{"compound": "SrMgC₂O₆", "space_group": "#148", "system": "(0001)-plane biaxial strain: +2%, cell clamped out of plane", "method": "PBEsol", "lowest zone-centre optic mode frequency (negative when imaginary) [1/cm]": 96.10, "mean high-frequency relative permittivity": 2.744, "n_avg (long-wavelength limit, mean over directions)": 1.656, "signed birefringence (nε − nω)": -0.188}